Relaxed structures from a DFT study of the reaction O-Cr(acac)2* + H2O → O-Cr(OH)(acac)* + Hacac (co-reactant's ligand exchange; following O-H* + Cr(acac)3 → O-Cr(acac)2* + Hacac; the grafted Cr is bonded to one O and one OH of the surface) on α-cristobalite SiO2(101) with 4.9 single silanols per nm²

They can include metastable forms and reference structures, such as a clean host or a free molecule. Learned potentials proposed many of the starting structures, and made any amorphous part.

A slab (C10CrH31O69Si32, net moment 3 μB), relaxed in r2SCAN+rVV10 with the first 40 atoms held:
143
Lattice="12.8567 0 0 -2.0524 12.6918 0 0 0 27.5" pbc="T T F"
H 7.08 2.814 6
H 3.353 5.987 6
H -0.375 9.16 6
H 8.755 12.333 6
H 1.73 0.184 6.474
H 10.859 3.357 6.474
H 7.132 6.53 6.474
H 3.405 9.703 6.474
O 5.86 1.102 7.332
O 2.133 4.275 7.332
O 11.262 7.448 7.332
O 7.535 10.621 7.332
Si 6.589 2.542 7.355
Si 2.862 5.715 7.355
Si -0.866 8.888 7.355
Si 8.264 12.061 7.355
Si 2.254 0.295 7.843
O 9.267 0.518 7.773
Si 11.383 3.467 7.843
O 5.539 3.691 7.773
Si 7.656 6.64 7.843
O 1.812 6.864 7.773
Si 3.929 9.813 7.843
O 10.941 10.037 7.773
O 0 2.816 7.898
O 9.129 5.989 7.898
O 5.402 9.162 7.898
O 1.675 12.335 7.898
Si 5.232 0.017 8.345
O 2.383 1.84 8.29
Si 1.505 3.19 8.345
O 11.512 5.013 8.29
Si 10.634 6.363 8.345
O 7.785 8.186 8.29
Si 6.907 9.536 8.345
O 4.058 11.358 8.29
O 7.806 2.577 8.414
O 4.078 5.75 8.414
O 0.351 8.923 8.414
O 9.481 12.096 8.414
Si 9.108 1.722 8.849
O 10.408 2.679 8.863
Si 5.377 4.891 8.854
O 6.679 5.848 8.864
Si 1.647 8.067 8.855
O 2.958 9.012 8.865
Si 10.778 11.237 8.853
O -0.775 12.191 8.865
O 5.249 0.661 9.819
O 1.556 3.835 9.819
O 10.677 7.003 9.823
O 6.891 10.156 9.842
O 10.554 10.666 10.347
O 8.947 1.152 10.352
O 5.192 4.311 10.353
O 1.422 7.512 10.356
O 0.166 2.094 11.201
O 9.205 5.317 11.193
O 1.852 11.598 11.223
Si 4.612 0.358 11.271
Si 0.905 3.535 11.255
Si 10.005 6.724 11.253
O 5.519 8.489 11.338
Si 6.294 9.912 11.322
O 3.557 1.532 11.633
O -0.155 4.706 11.593
O 8.988 7.921 11.61
O 5.29 11.104 11.743
Si 9.452 1.371 11.875
Si 5.669 4.486 11.89
Si 1.913 7.674 11.89
Si -1.747 10.817 11.863
O -0.275 10.192 11.987
O 10.923 0.762 12.124
O 7.155 3.896 12.122
O 3.388 7.03 12.052
O 9.561 2.937 12.262
Si 8.696 4.295 12.347
O 5.763 6.046 12.303
O -1.64 12.373 12.292
O 5.814 0.468 12.35
Si 12.483 1.084 12.354
O 2.059 3.57 12.385
O 11.159 6.697 12.388
Si 4.911 7.415 12.392
O 2.049 9.206 12.369
O 7.5 9.935 12.4
Si 1.242 10.629 12.399
Si -0.374 5.83 12.736
O 8.41 0.602 12.834
Si 3.359 2.676 12.76
O 4.647 3.659 12.833
O 0.888 6.833 12.83
Si 8.799 9.047 12.76
O 10.093 10.012 12.84
Si 5.069 12.319 12.788
O -0.126 1.805 13.803
O 8.913 5.013 13.803
O 1.396 11.407 13.765
O 4.961 8.032 13.901
H 0.788 1.757 14.129
H 9.821 4.976 14.135
O -0.711 5.084 14.149
O 3.001 2.011 14.199
H -0.412 4.169 14.225
H 8.658 7.364 14.214
O 8.494 8.314 14.184
H 5.829 8.229 14.269
O 4.801 11.742 14.287
H 3.366 1.139 14.41
H 11.3 7.821 14.613
H 4.107 12.25 14.765
H 3.036 9.045 14.939
H 3.9 10.328 14.861
O 3.193 9.888 15.383
O 0.494 9.451 15.525
Cr 1.531 11.072 15.63
C 11.539 7.971 15.67
O 2.711 12.673 15.725
H 12.219 0.453 15.763
C -0.744 9.343 15.815
H 5.086 2.595 15.891
H -0.581 7.219 15.949
H 6.639 1.782 15.96
O -0.012 12.182 16.003
H 10.621 7.849 16.241
C -1.567 10.4 16.213
C -1.18 11.74 16.276
H 10.258 10.167 16.439
C 5.721 1.97 16.525
C 12.719 0.085 16.663
C 5.02 0.676 16.784
H 0.362 0.931 17.133
H 9.908 12.366 17.328
H 5.963 2.503 17.441
O 1.709 10.845 17.582
C 4.701 0.278 18.074
C 2.084 11.724 18.41
H 4.969 0.942 18.882
C 1.911 11.361 19.856
H 2.436 10.425 20.052
H 0.853 11.178 20.05
H 2.277 12.133 20.529

A slab (C10CrH31O69Si32, net moment 3 μB), relaxed in r2SCAN+rVV10 with the first 40 atoms held:
143
Lattice="12.8567 0 0 -2.0524 12.6918 0 0 0 27.5" pbc="T T F"
H 7.08 2.814 6
H 3.353 5.987 6
H -0.375 9.16 6
H 8.755 12.333 6
H 1.73 0.184 6.474
H 10.859 3.357 6.474
H 7.132 6.53 6.474
H 3.405 9.703 6.474
O 5.86 1.102 7.332
O 2.133 4.275 7.332
O 11.262 7.448 7.332
O 7.535 10.621 7.332
Si 6.589 2.542 7.355
Si 2.862 5.715 7.355
Si -0.866 8.888 7.355
Si 8.264 12.061 7.355
Si 2.254 0.294 7.843
O 9.266 0.518 7.774
Si 11.383 3.467 7.843
O 5.539 3.691 7.774
Si 7.656 6.64 7.843
O 1.812 6.864 7.774
Si 3.929 9.813 7.843
O 10.942 10.037 7.774
O 0 2.816 7.898
O 9.129 5.989 7.898
O 5.402 9.162 7.898
O 1.675 12.335 7.898
Si 5.232 0.017 8.345
O 2.383 1.84 8.29
Si 1.505 3.19 8.345
O 11.512 5.013 8.29
Si 10.634 6.363 8.345
O 7.785 8.186 8.29
Si 6.907 9.536 8.345
O 4.058 11.358 8.29
O 7.806 2.577 8.414
O 4.078 5.75 8.414
O 0.351 8.923 8.414
O 9.48 12.096 8.414
Si 5.374 4.893 8.849
Si 1.648 8.067 8.838
Si 9.105 1.72 8.858
O 10.407 2.675 8.865
O 6.681 5.845 8.866
O 2.957 9.013 8.866
Si 10.785 11.237 8.855
O -0.778 12.201 8.86
O 5.262 0.675 9.816
O 1.515 3.837 9.822
O 10.648 6.975 9.841
O 6.947 10.155 9.835
O 5.146 4.334 10.347
O 1.407 7.465 10.311
O 8.924 1.164 10.369
O 10.647 10.645 10.352
O 1.787 11.665 11.195
Si 4.596 0.395 11.258
O 0.084 2.171 11.254
Si 0.871 3.585 11.276
O 9.211 5.334 11.314
Si 10.028 6.735 11.308
O 5.56 8.464 11.288
Si 6.321 9.893 11.293
O 3.588 1.598 11.624
O -0.145 4.784 11.647
O 5.276 11.081 11.627
O 9.028 7.948 11.678
Si 1.956 7.688 11.809
Si 9.415 1.341 11.905
Si 5.662 4.492 11.87
Si -1.692 10.868 11.877
O 7.129 3.847 12.025
O 3.416 7.001 11.953
O 10.889 0.735 12.128
O -0.226 10.261 12.15
O 2.147 9.237 12.182
O -1.616 12.441 12.225
O 9.491 2.894 12.349
O 5.799 6.046 12.313
Si 4.929 7.405 12.338
O 5.791 0.416 12.359
Si 12.44 1.107 12.376
O 2.048 3.596 12.38
Si 8.645 4.268 12.399
O 11.192 6.735 12.427
O 7.487 9.94 12.412
Si 1.342 10.64 12.395
Si 5.038 12.244 12.72
O 8.382 0.51 12.848
Si 3.348 2.721 12.767
O 4.637 3.707 12.845
Si -0.312 5.924 12.79
O 0.934 6.951 12.818
Si 8.833 9.107 12.788
O 10.097 10.11 12.834
O 4.999 8.044 13.839
O 1.719 11.302 13.783
O -0.226 1.746 13.86
O 8.792 4.862 13.903
H 8.654 5.804 14.049
H 0.688 1.825 14.169
O 2.986 2.057 14.197
O 8.623 8.373 14.225
H 4.192 8.466 14.222
O 4.71 11.517 14.17
O -0.382 5.29 14.28
H 11.942 4.497 14.395
H 3.603 1.395 14.572
H 2.887 6.713 14.598
H 5.433 10.961 14.576
H 5.993 9.041 14.812
H 5.94 2.954 14.915
H 8.105 8.863 14.878
O 3.031 9.262 15.194
Cr 2.906 11.247 15.261
O 4.944 0.525 15.422
O 6.337 9.778 15.37
C 2.415 6.996 15.537
C 2.099 8.458 15.583
H 1.525 6.389 15.676
C 5.632 2.719 15.938
H 4.595 3.047 16.027
C 5.721 1.242 16.145
C 0.871 8.873 16.09
H 5.762 9.777 16.15
H 3.131 6.78 16.336
H 0.131 8.109 16.277
H -1.328 11.076 16.283
O 1.377 11.166 16.416
C 0.569 10.184 16.477
H 6.261 3.267 16.634
O 4.168 11.108 16.788
C -0.78 10.505 17.038
C 6.627 0.735 17.081
H -1.35 9.612 17.283
C 4.77 12.076 17.365
H 7.218 1.451 17.633
H -0.675 11.144 17.914
H 6.668 11.283 17.892
C 5.781 11.675 18.398
H 5.375 10.875 19.017
H 6.088 12.511 19.023

A slab (C10CrH29O68Si32, net moment 3 μB), relaxed in r2SCAN+rVV10 with the first 40 atoms held:
140
Lattice="12.8567 0 0 -2.0524 12.6918 0 0 0 27.5" pbc="T T F"
H 7.08 2.814 6
H 3.353 5.987 6
H -0.375 9.16 6
H 8.755 12.333 6
H 1.73 0.184 6.474
H 10.859 3.357 6.474
H 7.132 6.53 6.474
H 3.405 9.703 6.474
O 5.86 1.102 7.332
O 2.133 4.275 7.332
O 11.262 7.448 7.332
O 7.535 10.621 7.332
Si 6.589 2.542 7.355
Si 2.862 5.715 7.355
Si -0.866 8.888 7.355
Si 8.264 12.061 7.355
Si 2.254 0.295 7.843
O 9.267 0.518 7.773
Si 11.383 3.467 7.843
O 5.539 3.691 7.773
Si 7.656 6.64 7.843
O 1.812 6.864 7.773
Si 3.929 9.813 7.843
O 10.941 10.037 7.773
O 0 2.816 7.898
O 9.129 5.989 7.898
O 5.402 9.162 7.898
O 1.675 12.335 7.898
Si 5.232 0.017 8.345
O 2.383 1.84 8.29
Si 1.505 3.19 8.345
O 11.512 5.013 8.29
Si 10.634 6.363 8.345
O 7.785 8.186 8.29
Si 6.907 9.536 8.345
O 4.058 11.358 8.29
O 7.806 2.577 8.414
O 4.078 5.75 8.414
O 0.351 8.923 8.414
O 9.481 12.096 8.414
Si 1.647 8.065 8.843
Si 9.105 1.718 8.855
O 10.406 2.675 8.865
Si 5.378 4.896 8.854
O 6.683 5.846 8.863
O 2.955 9.014 8.865
Si 10.784 11.238 8.853
O -0.778 12.2 8.86
O 5.246 0.672 9.819
O 1.529 3.831 9.824
O 10.623 6.979 9.84
O 6.963 10.161 9.828
O 1.412 7.46 10.317
O 8.919 1.137 10.358
O 5.179 4.361 10.366
O 10.625 10.659 10.351
O 0.022 2.188 11.215
O 5.501 8.48 11.222
O 1.732 11.694 11.202
Si 4.563 0.412 11.258
Si 0.837 3.587 11.254
O 9.172 5.347 11.311
Si 9.97 6.76 11.298
Si 6.291 9.892 11.262
O 3.58 1.64 11.618
O -0.168 4.806 11.585
O 5.256 11.101 11.561
O 8.974 7.982 11.651
Si 1.909 7.702 11.833
Si 9.382 1.34 11.898
Si 5.625 4.565 11.909
Si -1.738 10.893 11.881
O 3.373 7.044 12.04
O 10.857 0.754 12.168
O 7.082 3.919 12.164
O 2.074 9.257 12.181
O -0.281 10.28 12.161
O -1.648 12.47 12.224
O 9.449 2.903 12.288
O 5.75 6.119 12.342
O 5.761 0.42 12.361
Si 12.412 1.137 12.364
O 1.973 3.578 12.403
Si 8.63 4.29 12.418
O 11.139 6.76 12.417
Si 4.892 7.491 12.359
O 7.42 9.925 12.418
Si 1.285 10.666 12.402
Si -0.38 5.917 12.744
Si 5.007 12.233 12.677
O 8.339 0.513 12.84
Si 3.314 2.749 12.771
O 4.559 3.785 12.841
O 0.871 6.939 12.818
Si 8.792 9.13 12.789
O 10.036 10.153 12.828
O -0.192 1.822 13.826
O 5.052 8.257 13.783
O 1.658 11.326 13.787
O 8.789 4.913 13.911
H 0.72 1.766 14.149
O 4.671 11.405 14.089
O 2.99 2.069 14.202
H -0.397 4.25 14.232
H 9.683 5.128 14.201
O -0.631 5.184 14.179
H 5.184 10.587 14.187
H 4.258 8.506 14.305
O 8.684 8.501 14.278
H 8.008 7.832 14.414
H 3.634 1.43 14.573
H 6.238 2.793 14.57
H 2.844 6.744 14.624
O 2.968 9.274 15.191
O 5.009 0.531 15.349
Cr 2.862 11.253 15.257
C 5.96 2.672 15.621
C 2.36 7.018 15.561
C 2.046 8.481 15.61
H 4.965 3.108 15.729
H 1.468 6.41 15.689
C 5.926 1.213 15.941
C 0.834 8.906 16.147
H 6.676 3.21 16.236
H 3.063 6.797 16.371
H 0.097 8.147 16.368
H -1.357 11.128 16.377
O 1.343 11.208 16.419
C 0.541 10.223 16.52
C 6.866 0.68 16.821
O 4.117 11.11 16.76
C -0.793 10.55 17.114
C 4.869 12.03 17.214
H 7.578 1.363 17.26
H -1.363 9.66 17.368
H 6.564 10.883 17.768
H -0.662 11.184 17.991
C 5.874 11.59 18.234
H 6.439 12.423 18.647
H 5.363 11.055 19.035

A slab (C10CrH29O68Si32, net moment 3 μB), relaxed in r2SCAN+rVV10 with the first 40 atoms held:
140
Lattice="12.8567 0 0 -2.0524 12.6918 0 0 0 27.5" pbc="T T F"
H 7.08 2.814 6
H 3.353 5.987 6
H -0.375 9.16 6
H 8.755 12.333 6
H 1.73 0.184 6.474
H 10.859 3.357 6.474
H 7.132 6.53 6.474
H 3.405 9.703 6.474
O 5.86 1.102 7.332
O 2.133 4.275 7.332
O 11.262 7.448 7.332
O 7.535 10.621 7.332
Si 6.589 2.542 7.355
Si 2.862 5.715 7.355
Si -0.866 8.888 7.355
Si 8.264 12.061 7.355
Si 2.254 0.294 7.843
O 9.266 0.518 7.774
Si 11.383 3.467 7.843
O 5.539 3.691 7.774
Si 7.656 6.64 7.843
O 1.812 6.864 7.774
Si 3.929 9.813 7.843
O 10.942 10.037 7.774
O 0 2.816 7.898
O 9.129 5.989 7.898
O 5.402 9.162 7.898
O 1.675 12.335 7.898
Si 5.232 0.017 8.345
O 2.383 1.84 8.29
Si 1.505 3.19 8.345
O 11.512 5.013 8.29
Si 10.634 6.363 8.345
O 7.785 8.186 8.29
Si 6.907 9.536 8.345
O 4.058 11.358 8.29
O 7.806 2.577 8.414
O 4.078 5.75 8.414
O 0.351 8.923 8.414
O 9.48 12.096 8.414
Si 9.106 1.718 8.852
O 10.407 2.676 8.864
Si 5.378 4.894 8.852
O 6.681 5.847 8.865
Si 1.648 8.067 8.853
O 2.955 9.015 8.864
Si 10.777 11.238 8.851
O -0.775 12.192 8.864
O 5.257 0.643 9.831
O 1.547 3.823 9.829
O 10.644 6.989 9.834
O 6.944 10.177 9.82
O 8.928 1.133 10.348
O 10.556 10.668 10.345
O 5.18 4.343 10.358
O 1.433 7.505 10.352
O 0.106 2.122 11.214
O 5.479 8.524 11.244
Si 4.608 0.376 11.284
Si 0.88 3.544 11.264
O 9.21 5.338 11.289
Si 9.997 6.752 11.291
Si 6.287 9.932 11.264
O 1.79 11.645 11.254
O 3.596 1.591 11.625
O -0.151 4.738 11.609
O 8.991 7.96 11.647
O 5.279 11.144 11.599
Si 9.417 1.343 11.878
Si 5.667 4.536 11.889
Si 1.934 7.687 11.881
Si 11.096 10.841 11.862
O -0.299 10.189 12.008
O 10.891 0.731 12.119
O 7.13 3.897 12.11
O 3.41 7.053 12.053
O 9.523 2.909 12.249
O 5.78 6.095 12.31
O 2.061 9.231 12.325
O -1.632 12.404 12.265
O 5.782 0.421 12.401
Si 12.442 1.088 12.356
O 2.022 3.547 12.412
Si 8.671 4.274 12.39
O 11.178 6.74 12.401
Si 4.938 7.472 12.354
O 7.447 9.938 12.384
Si 1.219 10.622 12.395
Si -0.359 5.869 12.748
O 8.376 0.565 12.839
Si 3.369 2.722 12.761
O 4.622 3.743 12.838
O 0.907 6.869 12.834
Si 8.777 9.104 12.782
O 10.064 10.076 12.845
Si 5.055 12.254 12.756
O -0.195 1.794 13.816
O 5.176 8.12 13.835
O 1.368 11.338 13.805
O 8.803 4.884 13.889
H 4.983 9.061 13.957
H 0.71 1.752 14.153
O 3.087 2.035 14.21
H -0.449 4.204 14.228
O -0.647 5.147 14.183
H 9.685 5.127 14.19
O 4.851 11.468 14.164
O 8.588 8.461 14.257
H 7.742 8.028 14.411
H 3.695 1.325 14.468
H 11.225 8.164 14.552
H 4.071 11.748 14.667
H 5.965 2.377 15.318
O 4.735 0.084 15.574
C 11.445 8.17 15.622
H 7.15 1.152 15.729
O -0.166 10.153 15.694
Cr 1.338 11.328 15.661
H 4.118 7.773 15.823
C -0.123 8.886 15.824
H 11.483 7.141 15.971
C 6.315 1.732 16.13
C 1.047 8.172 16.125
H 10.629 8.717 16.091
H 0.965 7.1 16.228
O 2.568 10.003 16.171
C 2.297 8.747 16.309
C 5.216 0.806 16.533
C 3.468 7.902 16.693
H 6.664 2.348 16.955
H 3.155 6.921 17.043
H 4.049 8.41 17.463
O 0.954 11.869 17.505
C 4.745 0.758 17.838
C 1.599 12.672 18.251
H 5.21 1.406 18.567
H 2.102 0.367 19.648
C 3.156 0.082 19.661
H 1.158 11.789 20.127
H 3.722 0.798 20.252

A slab (C10CrH29O68Si32, net moment 3 μB), relaxed in r2SCAN+rVV10 with the first 40 atoms held:
140
Lattice="12.8567 0 0 -2.0524 12.6918 0 0 0 27.5" pbc="T T F"
H 7.08 2.814 6
H 3.353 5.987 6
H -0.375 9.16 6
H 8.755 12.333 6
H 1.73 0.184 6.474
H 10.859 3.357 6.474
H 7.132 6.53 6.474
H 3.405 9.703 6.474
O 5.86 1.102 7.332
O 2.133 4.275 7.332
O 11.262 7.448 7.332
O 7.535 10.621 7.332
Si 6.589 2.542 7.355
Si 2.862 5.715 7.355
Si -0.866 8.888 7.355
Si 8.264 12.061 7.355
Si 2.254 0.294 7.843
O 9.266 0.518 7.774
Si 11.383 3.467 7.843
O 5.539 3.691 7.774
Si 7.656 6.64 7.843
O 1.812 6.864 7.774
Si 3.929 9.813 7.843
O 10.942 10.037 7.774
O 0 2.816 7.898
O 9.129 5.989 7.898
O 5.402 9.162 7.898
O 1.675 12.335 7.898
Si 5.232 0.017 8.345
O 2.383 1.84 8.29
Si 1.505 3.19 8.345
O 11.512 5.013 8.29
Si 10.634 6.363 8.345
O 7.785 8.186 8.29
Si 6.907 9.536 8.345
O 4.058 11.358 8.29
O 7.806 2.577 8.414
O 4.078 5.75 8.414
O 0.351 8.923 8.414
O 9.48 12.096 8.414
Si 1.651 8.066 8.841
Si 9.105 1.72 8.856
O 10.407 2.675 8.866
Si 5.375 4.894 8.85
O 6.682 5.845 8.865
O 2.955 9.018 8.863
Si 10.783 11.236 8.858
O -0.778 12.198 8.861
O 5.254 0.678 9.816
O 1.5 3.833 9.826
O 10.653 6.976 9.838
O 6.947 10.173 9.825
O 1.452 7.451 10.316
O 8.918 1.159 10.365
O 5.154 4.344 10.352
O 10.624 10.649 10.357
O 1.72 11.717 11.192
Si 4.561 0.428 11.251
O 0.056 2.193 11.277
Si 0.848 3.606 11.282
O 9.174 5.369 11.317
Si 10.003 6.763 11.295
O 5.525 8.492 11.254
Si 6.291 9.915 11.268
O 3.584 1.659 11.605
O -0.16 4.819 11.638
O 9.006 7.995 11.613
O 5.253 11.115 11.587
Si 1.955 7.724 11.826
Si 9.397 1.357 11.901
Si 5.65 4.531 11.879
Si -1.728 10.87 11.888
O 10.864 0.748 12.15
O 7.11 3.873 12.068
O 3.416 7.065 12.07
O 2.12 9.287 12.136
O -0.263 10.268 12.156
O -1.656 12.444 12.233
O 9.473 2.913 12.322
O 5.8 6.089 12.297
O 5.753 0.432 12.361
Si 12.417 1.12 12.393
O 2.02 3.623 12.391
Si 8.635 4.29 12.403
O 11.154 6.76 12.428
Si 4.951 7.463 12.373
O 7.449 9.967 12.398
Si 1.301 10.672 12.386
Si 5.01 12.268 12.683
O 8.349 0.534 12.84
Si 3.333 2.762 12.768
O 4.607 3.767 12.849
Si -0.336 5.961 12.782
O 0.901 6.999 12.811
Si 8.789 9.12 12.76
O 10.067 10.098 12.85
O 5.185 8.136 13.837
O 1.682 11.321 13.775
O -0.244 1.748 13.879
O 8.823 4.867 13.911
H 8.794 5.818 14.056
O 4.679 11.506 14.131
H 0.669 1.83 14.188
O 2.987 2.075 14.189
O 8.534 8.393 14.2
O -0.402 5.327 14.272
H 4.415 8.513 14.318
H 11.921 4.537 14.393
H 7.598 8.293 14.416
H 2.971 6.714 14.539
H 5.359 10.902 14.454
H 3.608 1.417 14.563
H 6.036 2.879 14.796
O 3.049 9.263 15.15
Cr 2.863 11.237 15.26
O 4.929 0.517 15.413
C 2.507 6.98 15.488
C 2.145 8.431 15.535
H 1.641 6.343 15.644
C 5.735 2.693 15.831
H 4.716 3.071 15.927
C 0.899 8.807 16.035
C 5.766 1.221 16.085
H 0.18 8.02 16.207
H -1.359 10.953 16.211
H 3.245 6.792 16.274
C 0.553 10.103 16.431
O 1.334 11.112 16.398
H 6.402 3.237 16.495
O 4.12 11.094 16.766
C 6.684 0.703 17.001
C -0.815 10.379 16.968
H -1.37 9.468 17.18
C 4.765 12.041 17.321
H 7.319 1.407 17.518
H -0.747 11.003 17.859
H 6.485 10.958 17.943
C 5.734 11.617 18.384
H 6.229 12.461 18.857
H 5.202 11.031 19.136

A slab (C5CrH23O67Si32, net moment 3 μB), relaxed in r2SCAN+rVV10 with the first 40 atoms held:
128
Lattice="12.8567 0 0 -2.0524 12.6918 0 0 0 27.5" pbc="T T F"
H 7.08 2.814 6
H 3.353 5.987 6
H -0.375 9.16 6
H 8.755 12.333 6
H 1.73 0.184 6.474
H 10.859 3.357 6.474
H 7.132 6.53 6.474
H 3.405 9.703 6.474
O 5.86 1.102 7.332
O 2.133 4.275 7.332
O 11.262 7.448 7.332
O 7.535 10.621 7.332
Si 6.589 2.542 7.355
Si 2.862 5.715 7.355
Si -0.866 8.888 7.355
Si 8.264 12.061 7.355
Si 2.254 0.295 7.843
O 9.267 0.518 7.773
Si 11.383 3.467 7.843
O 5.539 3.691 7.773
Si 7.656 6.64 7.843
O 1.812 6.864 7.773
Si 3.929 9.813 7.843
O 10.941 10.037 7.773
O 0 2.816 7.898
O 9.129 5.989 7.898
O 5.402 9.162 7.898
O 1.675 12.335 7.898
Si 5.232 0.017 8.345
O 2.383 1.84 8.29
Si 1.505 3.19 8.345
O 11.512 5.013 8.29
Si 10.634 6.363 8.345
O 7.785 8.186 8.29
Si 6.907 9.536 8.345
O 4.058 11.358 8.29
O 7.806 2.577 8.414
O 4.078 5.75 8.414
O 0.351 8.923 8.414
O 9.481 12.096 8.414
Si 5.376 4.891 8.849
Si 1.65 8.065 8.842
Si 9.106 1.719 8.853
O 10.407 2.675 8.865
O 6.68 5.847 8.864
O 2.953 9.019 8.865
Si 10.781 11.238 8.851
O -0.775 12.195 8.863
O 5.258 0.702 9.799
O 1.55 3.815 9.834
O 10.657 6.983 9.837
O 6.882 10.183 9.833
O 5.172 4.31 10.34
O 1.45 7.446 10.318
O 10.596 10.655 10.345
O 8.935 1.131 10.355
O 1.831 11.642 11.141
Si 4.603 0.394 11.236
O 0.115 2.129 11.235
Si 0.91 3.539 11.285
O 9.264 5.308 11.296
Si 10.039 6.73 11.305
O 5.567 8.443 11.272
Si 6.319 9.874 11.315
O 3.574 1.564 11.639
O -0.106 4.741 11.645
O 9.031 7.931 11.679
Si 1.989 7.656 11.825
O 5.249 11.004 11.796
Si 9.448 1.328 11.88
Si 5.699 4.472 11.861
Si -1.699 10.839 11.855
O 7.168 3.827 12.023
O 3.454 7.005 12.029
O -0.223 10.218 12.016
O 10.916 0.705 12.115
O 2.151 9.217 12.18
O -1.595 12.403 12.249
O 5.816 0.435 12.309
O 9.554 2.884 12.281
O 5.838 6.025 12.279
Si 1.325 10.608 12.3
Si 12.466 1.076 12.364
O 2.056 3.532 12.427
Si 8.684 4.245 12.377
O 11.221 6.73 12.411
Si 4.99 7.393 12.368
O 7.533 9.933 12.371
O 8.404 0.527 12.839
Si 3.393 2.691 12.795
O 4.668 3.688 12.824
Si -0.304 5.888 12.77
O 0.956 6.903 12.819
Si 8.851 9.094 12.799
O 10.145 10.059 12.845
Si 5.048 12.278 12.751
O 1.6 11.304 13.704
O -0.178 1.748 13.838
O 8.733 4.867 13.873
O 5.215 7.999 13.854
H 0.721 1.686 14.188
O 3.118 2.03 14.243
O -0.535 5.212 14.233
H 9.574 5.197 14.203
H -0.37 4.264 14.297
O 8.671 8.489 14.29
H 4.538 8.561 14.271
O 4.68 11.753 14.302
H 3.01 6.734 14.517
H 7.819 8.081 14.474
H 3.805 1.45 14.636
H 4.746 12.507 14.918
Cr 2.727 11.282 15.148
O 3.09 9.337 15.186
C 2.669 7.02 15.511
C 2.226 8.447 15.54
O 4.979 0.396 15.656
H 1.869 6.35 15.814
C 0.942 8.753 15.994
H 0.259 7.93 16.149
H 3.525 6.905 16.182
H -1.418 10.783 16.202
H 4.463 0.613 16.44
C 0.533 10.023 16.4
O 1.28 11.067 16.366
C -0.837 10.237 16.952
H -1.347 9.303 17.17
H -0.787 10.864 17.842

A slab (C5CrH23O67Si32, net moment 3 μB), relaxed in r2SCAN+rVV10 with the first 40 atoms held:
128
Lattice="12.8567 0 0 -2.0524 12.6918 0 0 0 27.5" pbc="T T F"
H 7.08 2.814 6
H 3.353 5.987 6
H -0.375 9.16 6
H 8.755 12.333 6
H 1.73 0.184 6.474
H 10.859 3.357 6.474
H 7.132 6.53 6.474
H 3.405 9.703 6.474
O 5.86 1.102 7.332
O 2.133 4.275 7.332
O 11.262 7.448 7.332
O 7.535 10.621 7.332
Si 6.589 2.542 7.355
Si 2.862 5.715 7.355
Si -0.866 8.888 7.355
Si 8.264 12.061 7.355
Si 2.254 0.295 7.843
O 9.267 0.518 7.773
Si 11.383 3.467 7.843
O 5.539 3.691 7.773
Si 7.656 6.64 7.843
O 1.812 6.864 7.773
Si 3.929 9.813 7.843
O 10.941 10.037 7.773
O 0 2.816 7.898
O 9.129 5.989 7.898
O 5.402 9.162 7.898
O 1.675 12.335 7.898
Si 5.232 0.017 8.345
O 2.383 1.84 8.29
Si 1.505 3.19 8.345
O 11.512 5.013 8.29
Si 10.634 6.363 8.345
O 7.785 8.186 8.29
Si 6.907 9.536 8.345
O 4.058 11.358 8.29
O 7.806 2.577 8.414
O 4.078 5.75 8.414
O 0.351 8.923 8.414
O 9.481 12.096 8.414
Si 1.647 8.065 8.842
Si 10.781 11.238 8.85
Si 9.105 1.718 8.858
O 10.407 2.674 8.865
Si 5.378 4.896 8.856
O 6.683 5.846 8.862
O 2.953 9.015 8.866
O -0.775 12.195 8.862
O 5.249 0.656 9.825
O 1.537 3.818 9.83
O 10.647 6.99 9.832
O 6.954 10.171 9.827
O 1.409 7.458 10.317
O 10.587 10.654 10.34
O 8.924 1.147 10.366
O 5.18 4.372 10.37
O 0.06 2.156 11.231
O 5.512 8.468 11.197
O 1.738 11.685 11.23
Si 4.567 0.408 11.265
Si 0.868 3.56 11.271
O 9.232 5.307 11.267
Si 9.999 6.736 11.285
Si 6.303 9.88 11.268
O 3.592 1.639 11.615
O -0.146 4.773 11.606
O 8.978 7.935 11.64
O 5.264 11.077 11.611
Si 1.918 7.68 11.83
Si 9.395 1.335 11.908
Si 5.647 4.566 11.91
Si 11.097 10.859 11.864
O 3.386 7.032 12.026
O 7.116 3.939 12.124
O -0.298 10.222 12.077
O 10.871 0.743 12.164
O 2.082 9.238 12.192
O -1.645 12.427 12.234
O 9.466 2.892 12.32
Si 4.902 7.489 12.341
O 5.757 0.403 12.373
Si 12.43 1.106 12.373
O 2.003 3.559 12.42
Si 8.66 4.29 12.399
O 5.763 6.122 12.354
O 11.167 6.749 12.404
O 7.439 9.886 12.414
Si 1.246 10.622 12.371
Si 5.013 12.236 12.7
O 8.351 0.502 12.845
Si 3.355 2.74 12.791
O 4.597 3.778 12.845
Si -0.364 5.896 12.751
O 0.895 6.913 12.826
Si 8.8 9.074 12.787
O 10.037 10.108 12.824
O 5.045 8.306 13.743
O -0.173 1.779 13.839
O 1.495 11.242 13.812
O 8.822 4.978 13.866
H 5.029 10.532 14.141
O 4.629 11.418 14.118
H 0.738 1.718 14.163
O 3.072 2.043 14.214
H 9.723 5.094 14.192
O -0.638 5.181 14.19
H -0.372 4.258 14.27
H 8.236 7.581 14.341
O 8.702 8.418 14.262
H 4.263 8.521 14.287
H 3.78 1.459 14.597
H 2.695 6.824 14.628
Cr 2.756 11.38 15.142
O 3.072 9.405 15.29
O 4.931 0.53 15.437
C 2.585 7.12 15.673
C 2.218 8.566 15.771
H 1.835 6.479 16.13
H 3.55 6.96 16.16
H 4.504 0.747 16.274
C 1.031 8.939 16.396
O 1.434 11.273 16.525
H 0.359 8.151 16.702
C 0.709 10.248 16.768
H -1.264 10.98 16.832
C -0.549 10.524 17.524
H -0.993 9.622 17.937
H -0.356 11.251 18.313
